DFT results

one H sitting in an O vacancy of amorphous In-Nb oxide having In:Nb = 5:1 by HSE06 (relaxed in HSE06) (remark: a learned potential made the glass; not checked against measurements; leaves out levels buried in the valence band; some of its traps are shallow in r2SCAN, and may ionise in a larger cell) → σ_sites of the occupied KS defect level, charge -1 0.30 eV